Simulation summary

With GAM, we obtain for a sheet of Hf3Pt2Se10 (C2/m) (1 layer) an E_vac − E_CBM of 4.4 eV.

With HSE06, we obtain for a tetragonal MoRu4Al3(1 0 0) slab (I4/mmm) (4.2 Å film) a vacuum work function of 4.7 eV.

With HSE06, we obtain for a tetragonal B2CS(1 1 0) slab (I-42d) (8.8 Å film) a computed lowest direct band-gap energy E_dir of 2.204 eV.

With r²SCAN, we obtain for tetragonal TiNbCo5Al (P4/mmm) an electronic DOS in a window of about ±0.4 eV centered on the Fermi energy of 0.439 states/eV per atom, a spin polarization P close to the Fermi level of -10.72 % and a highest spin moment of any atom of 1.270 Bohr magnetons.

Calculations on a rhombohedral Sc2AsSe(11-20) slab (R-3m) (7.6 Å film) with HSE06 yield an electronic DOS in a window of about ±0.2 eV centered on the Fermi energy of 0.475 states/eV per atom.

Calculations on the neutral Al vacancy in hexagonal Mg2CoAl3 (P6_3/mmc) (36-atom cell, from the pure elements) with MACE-MPA-0 (machine-learned potential) yield a formation energy of 1.0 eV.

With r²SCAN, we obtain for monoclinic ScCu9Al2 (C2/m) an electronic DOS in a window of about ±0.4 eV centered on the Fermi energy of 0.446 states/eV per atom.

Calculations on the neutral Cu vacancy in tetragonal BeCu2Cl4 (I-42m) (35-atom cell, from the pure elements) with PBEsol yield a formation energy of -0.2 eV.